Simulation summary

crystal & space group & system & functional & remark & result \\
\hline
corderoite (Hg$_{3}$S$_{2}$Cl$_{2}$) & I2$_{1}$3 & As replacing S (As$_{\mathrm{S}}$), on 1 of 8 sublattice sites & DFT (PBEsol) & doubtful: it includes the strain energy of another functional's geometry & substitution energy E$_{sub}$ 1.49 eV \\
CdZn$_{4}$Se$_{5}$ & Cm & - & r2SCAN+rVV10 & - & reciprocal of the direction-averaged inverse hole effective mass 0.376 mₑ \\
PdPtSTe & R3m & - & r2SCAN+D3(BJ) & - & lattice parameter a 3.802 angstrom; cell length c 18.96 angstrom; D$_{calc}$ 9.679 g/cm3; ⟨d$_{NN}$⟩ 2.470 angstrom; average spacing between adjacent layers 6.320 angstrom \\
Hf$_{2}$CSn MAX phase & P6$_{3}$/mmc & neutral C monovacancy (V$_{\mathrm{C}}$), 32 atoms/cell & DFT (PBEsol) & doubtful & D(E) averaged from about 0.4 eV below to about 0.4 eV above E$_{F}$ 0.392 states/eV per atom \\
CoNiSi2 & Pmc21 & (010) surface, 5.8 Å film & SevenNet-0 (machine-learned potential) & - & E$_{surf}$ 2.83 J/m^2 \\
Fe2PtNi3 & P4/mmm & (110) surface, 5.4 Å film & WC & doubtful: it includes the strain energy of another functional's geometry & E$_{surf}$ 2.76 J/m^2 \\
(100)-oriented MnP-type NiSi surface & Pnma & 5.2 Å thin film & DFT (PBE) & - & E$_{surf}$ 2.06 J/m^2 \\
(10$\bar{1}$0)-oriented AlInO$_{3}$ surface & P6$_{3}$/mmc & 8.5 Å thin film & DFT (r2SCAN) & - & E$_{surf}$ 1.14 J/m^2 \\